Calculated properties

Q: What does r2SCAN give for a rubidium substitutional on barium in Ba2PbB6O12 (space group R-3) (1 in 4)?
A: The lattice constant a is 7.259 Å, the lattice constant c is 18.25 Å, the mean distance from the doped site to its 6 nearest neighbours is 2.986 Å and the change in volume per atom is -1.450 %.

Q: What does r2SCAN give for a cadmium substitutional on aluminum (next to 2 Co, 2 Ni and 4 Pt) in CoPt3Ni2Al6 (space group C2/m) (1 in 12) (remark: not the ground state)?
A: The lattice constant a is 7.343 Å, the lattice constant b is 12.71 Å, the lattice constant c is 4.232 Å, the mean distance from the doped site to its 8 nearest neighbours is 2.722 Å and the change in volume per atom is 2.111 %.

Q: What does r2SCAN give for a magnesium substitutional on copper in Ca2CuO3 (space group Immm) (1 in 5)?
A: The lattice constant a is 3.241 Å, the lattice constant b is 3.788 Å, the lattice constant c is 12.20 Å, the mean distance from the doped site to its 4 nearest neighbours is 1.951 Å and the change in volume per atom is 0.701 %.

Q: What does r2SCAN give for Ag2CuSnSe4 (space group I-4)?
A: The lattice constant a is 5.962 Å, the lattice constant c is 11.47 Å, the density is 5.816 g/cm³, the mean distance to the nearest neighbour is 2.470 Å and the shortest distance between two atoms is 2.387 Å.

Task: estimate the r2SCAN result for a nickel substitutional on rhodium in TaRhCo2 (space group P4/mmm) (12.5% Ni).
Answer: lattice constant a 3.713 Å, lattice constant c 3.650 Å, mean distance from the doped site to its 12 nearest neighbours 2.581 Å and change in volume per atom -0.870 %

Task: estimate the HSE06 result for P substituting for O (site 3 of 4) in hexagonal YGaO3 (space group P63cm) (1 in 18).
Answer: lattice constant a 6.169 Å, lattice constant c 11.76 Å, mean distance from the doped site to its nearest neighbour 2.166 Å and change in volume per atom 4.416 %

Task: estimate the r2SCAN result for a ruthenium substitutional on tantalum in LiBa3Ta2O9 (space group P-3m1) (1 in 6).
Answer: lattice constant a 5.790 Å, lattice constant c 7.171 Å, mean distance from the doped site to its 6 nearest neighbours 1.871 Å and change in volume per atom -0.922 %

Task: estimate the r2SCAN result for In3Ga3As2Sb4 (space group Cm).
Answer: lattice constant a 14.45 Å, lattice constant b 4.377 Å, lattice constant c 12.44 Å and β of the conventional cell 115.0 °

Q: What does r2SCAN give for a germanium substitutional on zinc in Zn2PN3 (space group Cm) (1 in 12)?
A: The lattice constant a is 5.496 Å, the lattice constant b is 9.366 Å, the lattice constant c is 4.954 Å, the mean distance from the doped site to its 4 nearest neighbours is 2.205 Å and the change in volume per atom is 1.708 %.

Q: What does HSE06 give for a vanadium substitutional on magnesium in MgO (space group Fm-3m) (1 in 27)?
A: The lattice constant a is 4.206 Å, the mean distance from the doped site to its 6 nearest neighbours is 2.137 Å and the change in volume per atom is 0.355 %.

Q: What does r2SCAN give for ordered Sn1.5Ge0.5SiN4 (space group R3m)?
A: The lattice constant a is 5.998 Å and the lattice constant c is 14.73 Å.

Task: estimate the HSE06 result for ordered In0.25Al0.75As0.5Sb0.5 (space group P3m1).
Answer: lattice constant a 4.241 Å, lattice constant c 14.04 Å, density 4.472 g/cm³, mean distance to the nearest neighbour 2.577 Å and shortest distance between two atoms 2.480 Å

Q: What does r2SCAN give for Nb4InSiC2 (space group P-6m2)?
A: The lattice constant a is 3.205 Å and the lattice constant c is 13.38 Å.

Q: What does r2SCAN give for an oxygen substitutional on nitrogen (site 2 of 6) in Zr4TiNbN6 (space group P3m1) (1 in 24)?
A: The lattice constant a is 3.181 Å, the mean distance from the doped site to its 6 nearest neighbours is 2.336 Å and the change in volume per atom is 0.070 %.

Q: What does r2SCAN give for Sc6GaN7 (space group C2/m)?
A: The lattice constant a is 10.44 Å, the lattice constant b is 3.158 Å and the lattice constant c is 9.495 Å.

Q: What does r2SCAN give for WInO4 (space group P21/c)?
A: The lattice constant a is 5.715 Å, the lattice constant b is 4.755 Å and the lattice constant c is 5.701 Å.

Task: estimate the r2SCAN result for Ba2AgO6I (space group R-3).
Answer: lattice constant a 6.041 Å and lattice constant c 14.46 Å

Q: What does r2SCAN give for a lead substitutional on hafnium in HfNb3V2N6 (space group P3m1) (1 in 4)?
A: The lattice constant a is 2.943 Å, the lattice constant c is 16.43 Å, the mean distance from the doped site to its 6 nearest neighbours is 2.399 Å and the change in volume per atom is 1.420 %.

Q: What does PBEsol give for a zinc substitutional on indium (site 2 of 2) in Au15AgIn4 (space group P4/mmm) (1 in 8)?
A: The lattice constant a is 4.153 Å, the lattice constant c is 20.34 Å, the mean distance from the doped site to its 12 nearest neighbours is 2.876 Å and the change in volume per atom is -0.909 %.

Q: What does r2SCAN give for Nb3B2 (space group P4/mbm)?
A: The lattice constant a is 6.207 Å and the lattice constant c is 3.295 Å.
Experiment gives it a = 6.185, c = 3.28 Å (tetragonal).

Q: What does r2SCAN give for Zr5Ti2N7 (space group I4/mmm)?
A: The lattice constant a is 3.190 Å and the lattice constant c is 31.46 Å.

Task: estimate the r2SCAN result for Ti2VGe6 (space group C222).
Answer: lattice constant a 4.860 Å, lattice constant b 8.448 Å and lattice constant c 6.707 Å

Task: estimate the PBEsol result for a cadmium substitutional on bismuth in Cs3Bi2Cl9 (space group P321) (1 in 4).
Answer: lattice constant a 7.473 Å, lattice constant c 9.365 Å, mean distance from the doped site to its 6 nearest neighbours 2.606 Å and change in volume per atom -4.226 %

Task: estimate the r2SCAN result for PtNi2B (space group Cmcm).
Answer: lattice constant a 2.834 Å, lattice constant b 8.366 Å, lattice constant c 7.043 Å, density 12.86 g/cm³, mean distance to the nearest neighbour 2.065 Å and mean distance from Pt to its 15 nearest neighbours 2.624 Å